Ge2SeTe (Pmn21), (010) biaxial strain, ε = -1.2% by B1WC => calculated min. direct gap 1.046 eV
KRhGeS4 (Imma), at the lattice parameters of AgRhGeS4 by PBEsol => calculated min. direct gap 1.347 eV
TiGeO4 (Cm) by GW (G₀W₀@PBEsol) => calculated min. direct gap 5.103 eV
BAl6P2As5 (Imm2), +1% biaxial strain in the (001) plane by HSE06 => calculated min. direct gap 1.421 eV
In4Al3Sb4As3 (Imm2) by HSE06 => calculated min. direct gap 0.804 eV, directionally averaged hole effective mass (harmonic mean) 0.138 m0
SnPbGe4Si10 (Amm2), (010) biaxial strain, ε = +1.5% by WC => calculated min. direct gap 0.198 eV
Cs2GeBr3Cl2I (Cm) by DD-r2SCANH => calculated min. direct gap 2.305 eV
Cd4SSe2Te (P-4m2) by PBE0-1/3 => calculated min. direct gap 2.598 eV
2H-ZnSe by r2SCANh => calculated min. direct gap 2.448 eV; vs experiment: band gap = 2.8 eV (wurtzite, 300 K, direct)
InAl3P4 (Amm2), (100) biaxial strain, ε = +1% by evGW0@PBEsol => calculated min. direct gap 2.076 eV
Ge2H6Zn (P21/c) by HSE06 => calculated min. direct gap 3.637 eV
ZnGa2SnO6 (R3), +3% strain along [11-20], no Poisson relaxation by r²SCAN => calculated min. direct gap 2.311 eV
Pb4CdTe5 (Immm) by HSE06 => calculated min. direct gap 1.327 eV
InGa4P3Sb2 (Imm2), at the lattice parameters of InGa4As3Sb2 by HSE06 => calculated min. direct gap 0.458 eV
La2ScGaO6 (C2/m) by r2SCAN+rVV10 => calculated min. direct gap 4.704 eV
Li2CdSi (F-43m) by CAM-B3LYP => calculated min. direct gap 3.722 eV
InGaAl3Sb5 (R3m) by rMS-RPBEl => calculated min. direct gap 0.327 eV
Al4As3Sb (R3m) by HSEsol => calculated min. direct gap 1.425 eV, directionally averaged hole effective mass (harmonic mean) 0.268 m0
LiNbFeSn (F-43m), (001) biaxial strain, ε = +0.5% by r2SCANh => calculated min. direct gap 1.909 eV
BaSrScBiO6 (R3) by QSGW => calculated min. direct gap 5.150 eV
BiAsSb2S3Te3 (Pm) by LDA (remark: doubtful: the gap is so narrow that the bands may be crossed or inverted) => calculated min. direct gap 0.142 eV
tetragonal BaTiO3 (P4mm), -2.4% uniaxial strain along [110] by TASK => calculated min. direct gap 3.002 eV; vs experiment: unstrained BaTiO3 (P4mm): smallest direct gap = 3.05 eV (298 K, optical absorption)
Mg3Hg2ZnTe6 (Cm) by PBEsol => calculated min. direct gap 0.888 eV
ZrS2 (R-3m) by HSEsol => calculated min. direct gap 2.397 eV